Computed values

formula & space group & system & functional & remark & result \\
\hline
InP (indium(III) phosphide) & No. 216 & tensile axis ∥ [210], all other σij = 0 & r²SCAN & - & lateral strain in the [001] direction at 15% elongation -8.0 %; lateral strain in the [001] direction at 17.5% elongation -9.8 %; lateral strain in the [001] direction at 20% elongation -11.8 %; lateral strain in the [001] direction at 22.5% elongation -13.9 %; lateral strain in the [001] direction at 25% elongation -16.8 %; lateral strain in the [001] direction at 26.2% elongation -18.2 % \\
Cu (copper) & No. 225 & pulled along [100] under a steady isostatic pressure of 8 GPa, otherwise free to deform, stress and strain zeroed after pressurization & r²SCAN & past the first instability in r2SCAN & lateral strain in the [010] direction at 10% elongation -3.4 %; lateral strain in the [010] direction at 12.5% elongation -3.9 %; lateral strain in the [010] direction at 15% elongation -4.4 %; lateral strain in the [010] direction at 17.5% elongation -4.9 %; lateral strain in the [010] direction at 20% elongation -5.2 %; lateral strain in the [010] direction at 22.5% elongation -5.6 % \\
GaAs (gallium(III) arsenide) & No. 216 & ordered alloy with B substituting for 1 of 8 Ga atoms, neutral Ga7BAs8 supercell, space group F-43m, uniaxial tension along [111], all other stress components relaxed & r²SCAN & - & transverse strain perpendicular to the loading direction and to [1-10] at 1% tensile strain -0.2 %; transverse strain perpendicular to the loading direction and to [1-10] at 2.5% tensile strain -0.4 %; transverse strain perpendicular to the loading direction and to [1-10] at 5% tensile strain -0.8 %; transverse strain perpendicular to the loading direction and to [1-10] at 7.5% tensile strain -1.0 %; transverse strain perpendicular to the loading direction and to [1-10] at 8.8% tensile strain -1.1 %; transverse strain perpendicular to the loading direction and to [1-10] at 10% tensile strain -1.2 % \\
Ge & Fd-3m & under a constant hydrostatic pressure of 8 GPa, in tension along [100], other stresses relaxed, stress and strain counted from the hydrostatic state & r²SCAN & - & lateral strain in the [010] direction at 1% elongation -0.3 %; lateral strain in the [010] direction at 2.5% elongation -0.8 %; lateral strain in the [010] direction at 5% elongation -1.5 %; lateral strain in the [010] direction at 7.5% elongation -2.1 %; lateral strain in the [010] direction at 10% elongation -2.7 %; lateral strain in the [010] direction at 12.5% elongation -3.2 % \\
RuAl (ruthenium aluminide) & No. 221 & pulled along [111] under a steady isostatic pressure of 4 GPa, otherwise free to deform, stress and strain zeroed after pressurization & r²SCAN & run without spin, though a magnetic state lies lower at the highest stress; past the first instability in r2SCAN & lateral strain in the [1-10] direction at 15% elongation -3.7 %; lateral strain in the [1-10] direction at 17.5% elongation -4.3 %; lateral strain in the [1-10] direction at 20% elongation -5.0 %; lateral strain in the [1-10] direction at 22.5% elongation -5.6 %; lateral strain in the [1-10] direction at 25% elongation -6.2 %; lateral strain in the [1-10] direction at 27.5% elongation -6.7 % \\
MgO (magnesia) & No. 225 & tensile axis ∥ [110], all other σij = 0 & r²SCAN & - & lateral strain in the [001] direction at 1% elongation -0.3 %; lateral strain in the [001] direction at 2.5% elongation -0.7 %; lateral strain in the [001] direction at 5% elongation -1.5 %; lateral strain in the [001] direction at 7.5% elongation -2.2 %; lateral strain in the [001] direction at 10% elongation -2.9 %; lateral strain in the [001] direction at 12.5% elongation -3.6 % \\
GaN & P63mc & wurtzite structure, in compression along [2-1-10], other stresses relaxed & r²SCAN & past the first instability in r2SCAN & lateral strain in the [0001] direction at 26.8% axial compression 4.7 %; lateral strain in the [0001] direction at 27.4% axial compression 5.4 % \\
Si (silicon) & No. 227 & ordered alloy with O substituting for 1 of 16 Si atoms, charge-neutral Si15O supercell, space group Imm2, [111] tensile loading, all other stresses zero & r²SCAN & the cell distorts with no load, and only one orientation of that was followed & lateral strain in the [01-1] direction at 15% elongation -1.8 %; lateral strain in the [01-1] direction at 17.5% elongation -1.9 %; lateral strain in the [01-1] direction at 20% elongation -2.1 %; lateral strain in the [01-1] direction at 22.5% elongation -2.0 % \\
C (carbon) & No. 227 & pulled along [100] under a steady isostatic pressure of 4 GPa, otherwise free to deform, stress and strain zeroed after pressurization & r²SCAN & - & transverse strain perpendicular to the loading direction and to [010] at 15% tensile strain -0.4 %; transverse strain perpendicular to the loading direction and to [010] at 17.5% tensile strain -0.3 %; transverse strain perpendicular to the loading direction and to [010] at 20% tensile strain 0.0 %; transverse strain perpendicular to the loading direction and to [010] at 22.5% tensile strain 0.2 %; transverse strain perpendicular to the loading direction and to [010] at 25% tensile strain 0.5 %; transverse strain perpendicular to the loading direction and to [010] at 27.5% tensile strain 0.8 % \\
TiN (titanium mononitride) & No. 225 & pulled along [111] under a steady isostatic pressure of 8 GPa, otherwise free to deform, stress and strain zeroed after pressurization & r²SCAN & - & transverse strain perpendicular to the loading direction and to [1-10] at 15% tensile strain -2.9 %; transverse strain perpendicular to the loading direction and to [1-10] at 17.5% tensile strain -3.3 % \\
Al3Sc (scandium trialuminide) & No. 221 & L1_2 phase, under uniaxial tensile stress along [110] & r²SCAN & - & transverse strain perpendicular to the loading direction and to [001] at 1% tensile strain -0.1 %; transverse strain perpendicular to the loading direction and to [001] at 2.5% tensile strain -0.4 %; transverse strain perpendicular to the loading direction and to [001] at 5% tensile strain -0.8 %; transverse strain perpendicular to the loading direction and to [001] at 7.5% tensile strain -1.2 %; transverse strain perpendicular to the loading direction and to [001] at 10% tensile strain -1.5 %; transverse strain perpendicular to the loading direction and to [001] at 12.5% tensile strain -1.7 % \\
CoSi2 & Fm-3m & fluorite-type structure, under a constant hydrostatic pressure of 8 GPa, in tension along [111], other stresses relaxed, stress and strain counted from the hydrostatic state & r²SCAN & the structure may change to another form before the highest stress & transverse strain perpendicular to the loading direction and to [1-10] at 10% tensile strain -3.1 %; transverse strain perpendicular to the loading direction and to [1-10] at 12.5% tensile strain -3.7 %; transverse strain perpendicular to the loading direction and to [1-10] at 15% tensile strain -4.2 %; transverse strain perpendicular to the loading direction and to [1-10] at 17.5% tensile strain -4.6 %; transverse strain perpendicular to the loading direction and to [1-10] at 20% tensile strain -5.0 %; transverse strain perpendicular to the loading direction and to [1-10] at 22.5% tensile strain -5.5 % \\
WSi2 (tungsten disilicide) & No. 139 & C11b crystal, pulled along [100], hydrostatic confining pressure held at 4 GPa, other stresses relaxed, stress and strain exclude the hydrostatic preload & r²SCAN & past the first instability in r2SCAN & transverse strain perpendicular to the loading direction and to [010] at 15% tensile strain -1.6 %; transverse strain perpendicular to the loading direction and to [010] at 16.2% tensile strain -1.7 %; transverse strain perpendicular to the loading direction and to [010] at 17.5% tensile strain -1.6 % \\
AlN (aluminum nitride) & No. 186 & B4 structure, compression ∥ [2-1-10], uniaxial stress state & r²SCAN & - & transverse strain perpendicular to the loading direction and to [0001] at 0.8% compressive strain 0.2 %; transverse strain perpendicular to the loading direction and to [0001] at 2% compressive strain 0.6 %; transverse strain perpendicular to the loading direction and to [0001] at 4% compressive strain 1.1 %; transverse strain perpendicular to the loading direction and to [0001] at 6% compressive strain 1.6 %; transverse strain perpendicular to the loading direction and to [0001] at 8% compressive strain 2.1 %; transverse strain perpendicular to the loading direction and to [0001] at 10% compressive strain 2.6 % \\
Ta (tantalum metal) & No. 229 & relaxed [111] tensile loading at a fixed hydrostatic pressure of −2 GPa, stress and strain measured from equilibrium at that pressure & r²SCAN & the structure may change to another form before the highest stress; past the first instability in r2SCAN & lateral strain in the [1-10] direction at 35% elongation -8.2 %; lateral strain in the [1-10] direction at 37.5% elongation -8.6 %; lateral strain in the [1-10] direction at 40% elongation -9.1 %; lateral strain in the [1-10] direction at 42.5% elongation -9.7 % \\
Al & Fm-3m & under a constant hydrostatic pressure of 8 GPa, in tension along [111], other stresses relaxed, stress and strain counted from the hydrostatic state & r²SCAN & - & lateral strain in the [1-10] direction at 1% elongation -0.3 %; lateral strain in the [1-10] direction at 2.5% elongation -0.6 %; lateral strain in the [1-10] direction at 5% elongation -1.1 %; lateral strain in the [1-10] direction at 7.5% elongation -1.6 %; lateral strain in the [1-10] direction at 10% elongation -1.9 %; lateral strain in the [1-10] direction at 12.5% elongation -2.3 % \\
TaN (tantalum mononitride) & No. 187 & isostructural with WC, tensile axis [2-1-10], superposed isotropic pressure held at 8 GPa, remaining stresses relaxed, stress and strain with respect to the hydrostatically compressed crystal & r²SCAN & - & transverse strain perpendicular to the loading direction and to [0001] at 1% tensile strain -0.3 %; transverse strain perpendicular to the loading direction and to [0001] at 2.5% tensile strain -0.7 %; transverse strain perpendicular to the loading direction and to [0001] at 5% tensile strain -1.3 %; transverse strain perpendicular to the loading direction and to [0001] at 7.5% tensile strain -2.0 %; transverse strain perpendicular to the loading direction and to [0001] at 10% tensile strain -2.7 %; transverse strain perpendicular to the loading direction and to [0001] at 12.5% tensile strain -3.3 % \\
MoSi2 (molybdenum disilicide) & No. 139 & C11b structure, uniaxial tension along [111], all other stress components relaxed & r²SCAN & past the first instability in r2SCAN & transverse strain perpendicular to the loading direction and to [1-10] at 18.8% tensile strain -2.1 %; transverse strain perpendicular to the loading direction and to [1-10] at 20% tensile strain -2.4 % \\
Al2O3 (aluminium oxide) & No. 167 & corundum lattice, compressive loading in the [2-1-10] direction, remaining stresses relaxed to zero & r²SCAN & - & transverse strain perpendicular to the loading direction and to [01-10] at 12% compressive strain 2.9 %; transverse strain perpendicular to the loading direction and to [01-10] at 13% compressive strain 3.5 %; transverse strain perpendicular to the loading direction and to [01-10] at 14% compressive strain 5.0 % \\
Mo & Im-3m & in tension along [211], other stresses relaxed & r²SCAN & - & lateral strain in the [01-1] direction at 1% elongation -0.3 %; lateral strain in the [01-1] direction at 2.5% elongation -0.7 %; lateral strain in the [01-1] direction at 5% elongation -1.5 %; lateral strain in the [01-1] direction at 7.5% elongation -2.3 %; lateral strain in the [01-1] direction at 10% elongation -3.2 %; lateral strain in the [01-1] direction at 12.5% elongation -4.1 % \\
Rh & Fm-3m & under a constant hydrostatic tension of 2 GPa, in tension along [111], other stresses relaxed, stress and strain counted from the hydrostatic state & r²SCAN & run without spin, though a magnetic state lies lower at the highest stress & lateral strain in the [1-10] direction at 1% elongation -0.2 %; lateral strain in the [1-10] direction at 2.5% elongation -0.5 %; lateral strain in the [1-10] direction at 5% elongation -0.9 %; lateral strain in the [1-10] direction at 7.5% elongation -1.3 % \\
Ag (elemental silver) & No. 225 & tensile axis ∥ [110], all other σij = 0 & r²SCAN & - & transverse strain perpendicular to the loading direction and to [001] at 1% tensile strain 0.0 %; transverse strain perpendicular to the loading direction and to [001] at 2.5% tensile strain 0.2 %; transverse strain perpendicular to the loading direction and to [001] at 5% tensile strain 0.5 %; transverse strain perpendicular to the loading direction and to [001] at 6.2% tensile strain 0.7 %; transverse strain perpendicular to the loading direction and to [001] at 6.9% tensile strain 0.8 %; transverse strain perpendicular to the loading direction and to [001] at 7.5% tensile strain 0.9 % \\